Simulation summary

Formula; Case; Functional; Remark; Result
amorphous phase of In-Ga-Zn-O with 1:1:2 cation stoichiometry; "O atom (neighbours Zn at 1.98 Å (which has 4 O), Zn at 2.00 Å (4 O), In at 2.15 Å (5 O), In at 2.25 Å (6 O); 2.56 Å from the defect) at an O vacancy (charge 0; the missing O was bonded to 1 In and 2 Zn; nearest metals Zn at 1.6 Å, Zn at 1.6 Å, In at 2.1 Å, Zn at 2.8 Å and In at 3.0 Å), broadened by 1 eV, energy scale aligned to the experimental peak of ZnO"; r2SCAN with a full core hole; "such values missed their lab check; a learned potential made the glass"; "oxygen K-edge XAS onset (0.25 Mb cross-section threshold) 531.36 eV; center of gravity of the O K-edge absorption from 528 to 548 eV 538.39 eV; 1st peak energy in O K-XANES (of 2 peaks) 533.8 eV; O K-edge photoabsorption peak location (no. 2 of 2) 537.5 eV"
amorphous In-Ga-O with In:Ga = 1:5; O atom (neighbours Ga at 1.84 Å (which has 4 O), Ga at 1.85 Å (5 O), In at 2.24 Å (5 O)), quenched structure 3, no defects, broadening of 1 eV, energy axis shifted so the ZnO peak matches experiment; LAK with a full core hole on r2SCAN geometries; "such values missed their lab check; a learned potential made the glass"; "oxygen K-edge XAS onset (0.25 Mb cross-section threshold) 532.11 eV; center of gravity of the O K-edge absorption from 528 to 548 eV 538.56 eV; 1st peak energy in O K-XANES (of 5 peaks) 533.9 eV; O K-edge photoabsorption peak location (no. 2 of 5) 535.9 eV; O K-edge absorption peak energy (3rd of 5 peaks) 538.1 eV; photon energy of the 4th of 5 absorption maxima at the oxygen K edge 540.1 eV"
amorphous In-Ga-Zn oxide (In:Ga:Zn = 1:4:1); O atom (neighbours Ga at 1.91 Å (which has 5 O), Zn at 2.03 Å (5 O), Zn at 2.06 Å (4 O), In at 2.11 Å (6 O)), defect-free, quenched sample 7, 1 eV broadening, energy scale calibrated to ZnO's measured peak; r2SCAN with half a core hole; "such values missed their lab check; a learned potential made the glass"; "oxygen K-edge XAS onset (0.25 Mb cross-section threshold) 532.19 eV; center of gravity of the O K-edge absorption from 528 to 548 eV 539.14 eV; 1st peak energy in O K-XANES (of 3 peaks) 533.4 eV; O K-edge photoabsorption peak location (no. 2 of 3) 537.6 eV; O K-edge absorption peak energy (3rd of 3 peaks) 539.3 eV"
amorphous InGaZnO4; O atom (of those within 4 Å) whose 1s level changes most at an O vacancy (charge +2); r2SCAN with a full core hole; "such values missed their lab check; a learned potential made the glass; some sites include a lasting rearrangement of the glass"; "O K-edge onset for O bonded to 1 In + 1 Ga + 2 Zn (σ = 0.25 Mb, 1 eV broadening, calibrated to expt. ZnO peak, avg. of 11 sites) 532.20 eV; centre of gravity of the oxygen K-edge absorption spectrum over 528–548 eV, with 1 eV broadening and calibration to the measured peak of ZnO, averaged across 71 sites 538.46 eV; center of gravity of the O K-edge absorption spectrum between 528 and 548 eV (broadened by 1 eV, calibrated against the measured peak of ZnO, lowest of 71 sites) 537.96 eV; O K-edge XANES centroid energy (max. of 71 sites, range 528–548 eV, broadening 1 eV, calibrated to the expt. ZnO peak) 539.05 eV; 1σ spread of the O K-edge absorption centroid over 71 sites 0.26 eV"